formula  space group  case  functional  result
Sr$_2$HgF$_8$  #71  -  r²SCAN  calculated E$_g$ (with SOC) 0.10 eV
LiSbTeO$_6$  #163  recoil-free γ-ray resonance absorption by antimony-121  r²SCAN  antimony isomer shift referenced to InSb 7.88 mm/s; Sb Mössbauer quadrupole coupling constant e²qQ -2.98 mm/s; EFG V$_{zz}$ (Sb) 6.80 ×10²¹ V/m²; antimony electric field gradient (EFG) asymmetry parameter 0.00